| formula | space group | theory | result |
|---|---|---|---|
| O₄Rb₄Sn | #2 | r2SCAN meta-GGA | bulk elastic modulus 34 GPa |
| Lu₂O₅Zr | #36 | r2SCAN, at 300 K with vibrations | phonon-corrected volume V at 300 K from the r2SCAN meta-GGA 15.04 Å³ per atom |